Calculated properties

GeSeS in P21/c, scheme: MBD-FI, parts: layers
functional: HSE06+MBD-FI (on r²SCAN+rVV10's structures)
HSE06 exfoliation energy per unit area with many-body dispersion (MBD-FI): 11.2 meV/Å^2

VTeO4F in P21, scheme: MBD-FI, parts: layers
functional: HSE06+MBD-FI (on r²SCAN+rVV10's structures)
HSE06 exfoliation energy per unit area with many-body dispersion (MBD-FI): 21.5 meV/Å^2

VS2 in R-3m, scheme: MBD-FI, parts: layers
functional: HSE06+MBD-FI (on r²SCAN+rVV10's structures)
HSE06 exfoliation energy per unit area with many-body dispersion (MBD-FI): 11.0 meV/Å^2

Mn3(SeO3)4 in P-1, scheme: MBD-FI, parts: layers
functional: HSE06+MBD-FI (on r²SCAN+U+rVV10's structures)
HSE06 exfoliation energy per unit area with many-body dispersion (MBD-FI): 15.5 meV/Å^2